* a-InGaZnO (In:Ga:Zn = 4:2:3), O atom (bonded to 1 In and 2 Zn; to 1 In and 3 Zn without the defect; 2.95 Å from the defect) at an O vacancy holding two H (charge +2; as one H on metal and a hydroxyl; the missing O was bonded to 3 In and 1 Zn; nearest metals In at 2.0 Å, Zn at 2.1 Å, In at 2.3 Å, In at 2.7 Å and Ga at 3.1 Å): HSE06 on r²SCAN geometries (remark: such values missed their lab check; a learned potential made the glass) nuclear quadrupole coupling constant C_Q of ¹⁷O 4.16 MHz
* TiN(111) with a mixed O/OH termination (O:OH = 2:1) filling all sites of the next N layer, F atom (in F4S, which has no bond to the surface; bonded to S; accepting an H bond from O; one of 2 alike) of reacted SF6 (split into F4S (with no bond to the surface) and 2 × F (on Ti)), adsorbed at a surface density of 1.08 × 10¹⁴ per cm²: r²SCAN ΔSCF on r²SCAN+rVV10 geometries (remark: its lab check passed, but had no case like this; an idealized termination; other products may be lower; a charge-transfer final state, so the main line may lie higher) F 1s XPS peak position on a Fermi-referenced binding-energy scale calibrated with one measured line 685.47 eV